First-principles data

Within r2SCAN on HSE06 geometries, substitutional lanthanum on the hafnium site in monoclinic HfO2 (charge +2, spin 3/2, about C1 symmetry, nucleus: Hf with 7 O at 2.05 to 2.18 Å, 7.05 Å from the atom with the most spin) (remark: a lower, rearranged state exists; the isotropic part lacks core polarization) is found to have a Hf-177 isotropic HFCC of -7.95 MHz and a ¹⁷⁷Hf anisotropic hyperfine parameter b (A∥ = a + 2b) of 0.20 MHz.